PBE0-D3(BJ) gives the gas-phase reaction Pt(CO)3(SMe2) → Pt(CO)2(SMe2) + CO a r(Pt-C), leaving ligand, reactant geometry of 1.925 angstrom, a cumulative Wiberg-Mayer bond order of the leaving ligand to the remaining fragment of 0.77, a relaxed stretching force constant of the bond being broken of 243 N/m, a QTAIM charge of the leaving ligand in the reactant of -0.14 e and a De to unrelaxed fragments of 178 kJ mol⁻¹.
PBE0-D3(BJ) predicts that the gas-phase reaction Pt(CO)3(PMe3) → Pt(CO)2(PMe3) + CO has a r(Pt-C), leaving ligand, reactant geometry of 1.926 angstrom, a cumulative Wiberg-Mayer bond order of the leaving ligand to the remaining fragment of 0.75, a relaxed stretching force constant of the bond being broken of 252 N/m, a QTAIM charge of the leaving ligand in the reactant of -0.16 e and a De to unrelaxed fragments of 183 kJ mol⁻¹.
PBE0-D3(BJ) predicts that the gas-phase reaction PtMe2(tmeda) → PtMe(tmeda) + Me (tmeda: tetramethylethylenediamine) has a r(Pt-C), leaving ligand, reactant geometry of 2.019 angstrom, a cumulative Wiberg-Mayer bond order of the leaving ligand to the remaining fragment of 0.76, a relaxed stretching force constant of the bond being broken of 268 N/m, a QTAIM charge of the leaving ligand in the reactant of -0.27 e and a De to unrelaxed fragments of 369 kJ mol⁻¹.